Computed values

LiSc(CN$_{2}$)$_{2}$ [No. 12]; rev-vdW-DF2; magnetic moment per atom 0.00 μB/atom
K$_{2}$S (potassium sulphide) [No. 62]; r2SCAN+rVV10 with independent particles and HSE06's gap, at long wavelengths; long-wavelength birefringence in the independent-particle approximation 0.017; long-wavelength refractive index (IPA) 1.83
alpha-MoO$_{3}$·H$_{2}$O; r2SCAN+rVV10; atomic volume 10.8 Å3/atom
Ta$_{2}$B (ditantalum boride) [No. 87]; r2SCAN; formation energy per atom -0.59 eV/atom
CaAu$_{2}$Ge$_{2}$ [No. 139], element: Ca; a learned potential, harmonic, on a structure that the potential relaxed and DFT didn't; lowest zone-center optical phonon frequency (MLIP, imaginary shown as negative) 20 1/cm; maximum phonon frequency at Γ from a machine-learned interatomic potential (no NAC) 257 1/cm; lowest cell-doubling zone-boundary phonon frequency (MLIP, imaginary modes shown as negative) 26 1/cm; imaginary soft-mode frequency from an ML potential (most negative value, 0 if none) 0 1/cm; highest phonon wavenumber calculated with a machine-learning force field 260 1/cm; average phonon frequency from a machine-learning interatomic potential 120 1/cm
CoSeCl [Pmmn]; r2SCAN+rVV10 (remark: the magnetic order is undecided); magnetic moment per atom 0.00 μB/atom
KAgCrO$_{4}$ [No. 173]; HSE06; calculated energy gap 3.53 eV
CeThPoO$_{6}$ [No. 44]; PBEsol; formation energy per atom -2.83 eV/atom
rock-salt thorium mononitride; r2SCAN; density 11.83 g/cm3; energy above the convex hull of competing phases -94 meV/atom; cohesive energy per atom 7.09 eV/atom; D(E$_{F}$) 0.51 per eV per atom; vs experimental value: density 11.9 g/cm³, cohesive energy 1426 kJ/mol, or 7.39 eV per atom (heats of formation)
Zr3Nb2NiBi3 [P63/mcm]; a learned potential, quasi-harmonic to first order, on a structure that the potential relaxed and DFT didn't; average linear thermal expansion coefficient at 300 K (machine-learning potential) 10.4 ppm/°C; MLIP-predicted mean CLTE, 300 K to 1000 K 10.7 ppm/°C; average Grüneisen parameter at 300 K from a machine-learning potential 2.05; thermal pressure coefficient αK_T at 300 K (MLIP) 4.03 MPa/K; linear thermal expansion coefficient along the a axis at 300 K from a machine-learning potential 9.9 ppm/°C; α$_{b}$ (300 K, MLIP) 9.9 ppm/°C
Cs$_{4}$Sn$_{2}$Te$_{7}$ [No. 15]; r2SCAN+rVV10; calculated E$_{P}$ at the smallest direct gap 0.30 eV
PaAsO [No. 129]; r2SCAN; atomic volume 17.2 Å3/atom
Li$_{2}$ScZrN$_{3}$ [No. 160]; r2SCAN; atomic volume 10.5 Å3/atom
YNiGa$_{4}$Ge$_{2}$ [No. 166]; r2SCAN+rVV10; density 6.49 g/cm3; energy above the convex hull of competing phases 11 meV/atom; cohesive energy per atom 4.12 eV/atom; D(E$_{F}$) 0.15 per eV per atom
Li$_{5}$BiSe$_{4}$ [No. 71]; HSE06; calculated lowest direct bandgap 2.29 eV
BaNdGaO$_{4}$ [No. 19]; r2SCAN (remark: 4f moments left out); magnetic moment per atom 0.00 μB/atom